{"compound": "Rb2BaOsO6", "space_group": "#12", "method": "r2SCAN with the gap of HSE06, with independent particles", "imaginary part of the film's refractive index at 193 nm": 0.00, "thin-film refractive index (n) at λ = 193 nm": 1.56}
{"compound": "MnFe3", "space_group": "#223", "method": "r2SCAN, with independent particles", "imaginary part of the film's refractive index at 193 nm": 2.01, "thin-film refractive index (n) at λ = 193 nm": 1.03}
{"compound": "La2NiOsO6", "space_group": "R-3", "method": "r2SCAN with the gap of HSE06, with independent particles", "imaginary part of the film's refractive index at 193 nm": 0.77, "thin-film refractive index (n) at λ = 193 nm": 2.52, "thickness needed to block 193 nm light to OD 3 [nm]": 134}
{"compound": "Bi3OSe3", "space_group": "#176", "method": "r2SCAN, with independent particles", "imaginary part of the film's refractive index at 193 nm": 1.21, "thin-film refractive index (n) at λ = 193 nm": 0.90, "thickness needed to block 193 nm light to OD 3 [nm]": 93}